Crystal  Case  Method  Remark  Result
Si(100)(2×1) with two Br atoms per dimer (one on each Si)  etch step (*Si)2(*SiBr)SiBr + NH3(g) → (*Si)2(*SiBr)Si(NH2) + HBr(g) (NH3 replacing Br), supercell cross-section 1.18 nm²  transition-state theory on HSE06-D3(BJ)//r²SCAN+rVV10 with a ωB97M-V cluster correction  r2SCAN+rVV10 missed its lab check on barriers  log10 of the reaction rate per free site in s⁻¹ from the gas phase at 1 Torr and 25 °C -4.7; log10 of the reaction rate per free site in s⁻¹ from the gas phase at 1 Torr and 250 °C -1.7; log10 of the reaction rate per free site in s⁻¹ from the gas phase at 1 Torr and 600 °C 0.1; base-10 logarithm of the first-order rate constant in s⁻¹ for reaction of the adsorbed reactant at 25 °C 1.3; base-10 logarithm of the first-order rate constant in s⁻¹ for reaction of the adsorbed reactant at 250 °C 5.1
a-Si$_3$N$_4$ surface at coverages of 4.3 nm⁻² for NH$_2$ and 4.3 nm⁻² for NH  etch step (*N)3Si(OH) + H2O(g) → (*N)2Si(OH)2 + *NH (H2O breaking the Si-N back bond), attack on the 1.77 Å bond of the Si with pre-reaction bonds to O (1.65 Å) and N (1.74, 1.75, 1.77 Å), in a cell of 1.16 nm²  transition-state theory on r²SCAN+rVV10  this method missed its lab check on barriers; a lower path may exist; its edge-sharing tetrahedra may be unusually reactive; one patch of a glass that a learned potential made; one site of one small amorphous model; the surface is metastable, as it has a lower form  log10 of the reaction rate per free site in s⁻¹ from the gas phase at 1 Torr and 25 °C -25.5; log10 of the reaction rate per free site in s⁻¹ from the gas phase at 1 Torr and 250 °C -14.0; log10 of the reaction rate per free site in s⁻¹ from the gas phase at 1 Torr and 600 °C -7.7; base-10 logarithm of the first-order rate constant in s⁻¹ for reaction of the adsorbed reactant at 25 °C -24.9; base-10 logarithm of the first-order rate constant in s⁻¹ for reaction of the adsorbed reactant at 250 °C -9.2; base-10 logarithm of the first-order rate constant in s⁻¹ for reaction of the adsorbed reactant at 600 °C -0.8
bare Co(0001)  reaction SiCl4 → SiCl3* + Cl* (dissociative adsorption), 0.84 nm² cell  transition-state theory on r²SCAN+rVV10  this method missed its lab check on barriers  log10 of the reaction rate per free site in s⁻¹ from the gas at 1 Torr and 100 °C 2.6; log10 of the reaction rate per free site in s⁻¹ from the gas at 1 Torr and 200 °C 2.5; log10 of the reaction rate per free site in s⁻¹ from the gas at 1 Torr and 300 °C 2.5; log10 of the reaction rate per free site in s⁻¹ from the gas at 1 Torr and 400 °C 2.5; log₁₀ of the first-order rate constant for reaction from the adsorbed state, in s⁻¹, at 100 °C 6.9; log₁₀ of the first-order rate constant for reaction from the adsorbed state, in s⁻¹, at 200 °C 8.1
α-cristobalite SiO$_2$(101) surface with 4.9 single silanol groups/nm²  reaction O-SiMe(OMe)2* + H2O → O-SiMe(OH)(OMe)* + MeOH (co-reactant's ligand exchange; following O-H* + SiMe(OMe)3 → O-SiMe(OMe)2* + MeOH; the grafted Si is bonded to one O of the surface), slab area 1.63 nm² per cell  transition-state theory on HSE06-D3(BJ)//r²SCAN+rVV10 with a CCSD(T) cluster correction  r2SCAN+rVV10 missed its lab check on barriers; a higher saddle may lie on the way  log10 of the reaction rate per free site (s⁻¹) from the gas phase at 1 Torr and 100 °C -9.2; log10 of the reaction rate per free site (s⁻¹) from the gas phase at 1 Torr and 200 °C -7.2; log10 of the reaction rate per free site (s⁻¹) from the gas phase at 1 Torr and 300 °C -5.9; log10 of the reaction rate per free site (s⁻¹) from the gas phase at 1 Torr and 400 °C -5.0; log10 of the first-order rate constant in s⁻¹ for barrier crossing from the adsorbed state at 100 °C -6.6; log10 of the first-order rate constant in s⁻¹ for barrier crossing from the adsorbed state at 200 °C -2.9